DFT results

Compound; Space group; System; Functional; Theoretical band gap [eV]; experimental value
rock salt cadmium oxide; -; under biaxial strain of +1% in the (001) plane; revTPSS; 0.00; unstrained CdO (Fm-3m): optical gap = 2.5 eV (direct)
zinc silicon phosphide (ZnSiP₂); Pna2₁; +0.75% uniaxial deformation along [100]; r2SCANh; 2.36; unstrained ZnSiP2 (chalcopyrite, I-42d): band gap = 2.07 eV (298 K, pseudodirect, possibly indirect)
Be₃HgS₄ (beryllium mercury sulfide); P-43m; -; HSE; 3.43; -
intermetallic TiCu₃Al₈; C222; under an applied pressure of 6 GPa; HSE; 0.00; -